single Pd adatom on a (1×1) Pd monolayer on Cu(111) / r2SCAN+rVV10 (remark: this method missed its lab check on metal adatoms; the added element's arrangement is assumed; one such structure, met by chance) / adsorption energy from the free atom, once it has entered or rearranged the surface -3.587 eV
Ir/Ir(111), single adatom at a B-type step with alternating Ir and Ag edge atoms / r2SCAN+rVV10 (remark: this method missed its lab check on metal adatoms; the added element's arrangement is assumed; one such structure, met by chance) / adsorption energy from the free atom, once it has entered or rearranged the surface -7.825 eV
single Mo adatom on Cu(1 ML, pseudomorphic)/Rh(111) / PBEsol (remark: the same calculation in r2SCAN+rVV10 missed its lab check on metal adatoms; the added element's arrangement is assumed; one such structure, met by chance) / adsorption energy from the free atom, once it has entered or rearranged the surface -5.800 eV